| crystal | symmetry | system | measured | method | result |
|---|---|---|---|---|---|
| rh-indium sesquioxide(0001) surface | - | 14.5 Å film | In2O3 (Ia-3): ionisation energy 8.15 eV | DFT (PBE) | IP 6.33 eV |
| Cu3In2AlO6 | P-3m1 | neutral Cu-on-Al antisite, 48-atom cell | - | DFT (PBEsol) | mean radial displacement of the defect's first coordination shell (positive outward) 0.118 angstrom; maximum host-atom displacement 0.126 angstrom |